We ran r2SCAN meta-GGA on Zn₆Fe [Fm-3m] (+3% biaxial strain in the (111) plane) and found that its density of states within about 0.2 eV of the Fermi energy is 0.361 states/eV per atom, its spin polarization around the Fermi energy is -9.15 %, its maximum spin magnetic moment on a single atom is 2.317 Bohr magnetons, its energy difference ΔE with respect to the unstrained lattice is 14.11 meV per atom and its average in-plane stress (σxx + σyy)/2 (tensile > 0) is 4.533 GPa. We ran vdW-DF-C09 on ZnFe₂Hf₂ [Immm] and found that its density of states within about 0.2 eV of the Fermi energy is 0.736 states/eV per atom. When Pb₃Ru₂La₃ [C2/m] is calculated with DFT-LDA, the density of states within about 0.2 eV of the Fermi energy is 0.625 states/eV per atom. We ran HSE06 hybrid DFT on FePdMg2N [P4/mmm] and found that its density of states within about 0.2 eV of the Fermi energy is 0.117 states/eV per atom, its spin polarization around the Fermi energy is -51.63 % and its maximum spin magnetic moment on a single atom is 2.941 Bohr magnetons. We ran LAK on La4Te3 [R-3m] and found that its density of states within about 0.2 eV of the Fermi energy is 0.807 states/eV per atom. When Zr4N3 [Cmmm] (+2.4% biaxial strain in the (001) plane) is calculated with HSE06 hybrid DFT, the density of states within about 0.2 eV of the Fermi energy is 0.336 states/eV per atom. When A15 V3Au [Pm-3n] (+1.5% biaxial strain in the (111) plane, other dimensions held) is calculated with r2SCAN meta-GGA, the density of states within about 0.2 eV of the Fermi energy is 1.612 states/eV per atom and the average in-plane stress (σxx + σyy)/2 (tensile > 0) is 6.352 GPa. We ran TM on CrVP [P-62m] (on the lattice of TiCrP) and found that its density of states within about 0.2 eV of the Fermi energy is 0.980 states/eV per atom. We ran DFT-LDA on HgPd₆Pt [P4/mmm] and found that its density of states within about 0.2 eV of the Fermi energy is 1.679 states/eV per atom. When MoNb₄Ti [F-43m] (on the lattice of TiV4Mo) is calculated with AM05, the density of states within about 0.2 eV of the Fermi energy is 0.707 states/eV per atom. When Ni₅Mo [P-62m] (at 20 GPa) is calculated with LDA (VWN), the density of states within about 0.2 eV of the Fermi energy is 1.058 states/eV per atom. When Pt₂TaSe₃Te₃ [Cm] (at 4 GPa) is calculated with r2SCAN+rVV10 (remark: doubtful: the average over energy may be far from the value at the Fermi level itself, and can even change the other way), the density of states within about 0.2 eV of the Fermi energy is 0.470 states/eV per atom. When AuAg2Sn4 [C2/m] (-1.5% biaxial strain in the (001) plane) is calculated with DFT (PBEsol), the density of states within about 0.2 eV of the Fermi energy is 0.382 states/eV per atom, the energy difference ΔE with respect to the unstrained lattice is 3.317 meV per atom and the average in-plane stress (σxx + σyy)/2 (tensile > 0) is -1.440 GPa. When PbTi₄SiN₂ [P-6m2] is calculated with DFT (PBEsol), the density of states within about 0.2 eV of the Fermi energy is 0.661 states/eV per atom, the G_Hill is 81.09 GPa, the VRH Young's modulus is 208.2 GPa, the C11 is 248.5 GPa, the C12 is 109.3 GPa and the C13 is 114.8 GPa. When Pt₃Rh₃IrFe₂ [Cm] (+1.5% biaxial strain in the (010) plane) is calculated with mBEEF (remark: not the ground state), the density of states within about 0.2 eV of the Fermi energy is 1.072 states/eV per atom, the spin polarization around the Fermi energy is -2.15 % and the maximum spin magnetic moment on a single atom is 3.338 Bohr magnetons. We ran DFT (PBEsol) on Sn₃Sr₄Si [Pmm2] and found that its density of states within about 0.2 eV of the Fermi energy is 0.456 states/eV per atom. We ran DFT (PBEsol) on Fe7Pd3 [P3m1] (on the lattice of Fe7Co3) (remark: doubtful: it relaxed to a cell whose proportions differ from the given one's by over 8%) and found that its density of states within about 0.2 eV of the Fermi energy is 1.111 states/eV per atom, its spin polarization around the Fermi energy is -3.86 % and its maximum spin magnetic moment on a single atom is 0.742 Bohr magnetons. When La₅SbBi₄ [I4/m] is calculated with r2SCAN meta-GGA, the density of states within about 0.2 eV of the Fermi energy is 0.074 states/eV per atom. When Mo₅Nb₂ [C2/m] (+3% biaxial strain in the (001) plane) is calculated with r2SCAN meta-GGA, the density of states within about 0.2 eV of the Fermi energy is 0.508 states/eV per atom, the energy difference ΔE with respect to the unstrained lattice is 38.01 meV per atom and the average in-plane stress (σxx + σyy)/2 (tensile > 0) is 11.69 GPa. When PbSiP₂ [I-42d] (on the lattice of CdSiP2) is calculated with DFT (PBEsol), the density of states within about 0.2 eV of the Fermi energy is 0.302 states/eV per atom. We ran vdW-DF2 on RhK₃O₄ [I4/mmm] and found that its density of states within about 0.2 eV of the Fermi energy is 0.507 states/eV per atom, its spin polarization around the Fermi energy is 98.40 % and its maximum spin magnetic moment on a single atom is 0.920 Bohr magnetons. We ran SOGGA on NbTi₃C₂N₂ [R-3m] (at 9 GPa) and found that its density of states within about 0.2 eV of the Fermi energy is 0.344 states/eV per atom. When AlPd₃ [Cmmm] (on the lattice of Ni3Al) is calculated with r2SCAN meta-GGA, the density of states within about 0.2 eV of the Fermi energy is 0.346 states/eV per atom. We ran BLYP on Co₂Pt₃Mo₃ [Pmm2] (+4.5% shear strain between [001] and [100]) and found that its density of states within about 0.2 eV of the Fermi energy is 1.004 states/eV per atom, its spin polarization around the Fermi energy is -20.33 % and its maximum spin magnetic moment on a single atom is 1.355 Bohr magnetons.